When an O atom (bonded to 1 In, 1 Ga and 2 Zn; 2.83 Å from the defect) at interstitial H (charge -1; as a hydroxyl; nearest metals Ga at 2.5 Å, In at 2.6 Å, In at 2.8 Å, In at 2.8 Å and In at 3.1 Å) in a-InGaZnO4 at a low density of 5.24 g/cm³ is calculated with HSE06 on r2SCAN geometries (remark: such values missed their lab check; a learned potential made the glass; metals trap two of the electrons, and in HSE06 such forms are almost never as stable as charge +1), the oxygen-17 quadrupolar coupling C_Q is 3.36 MHz.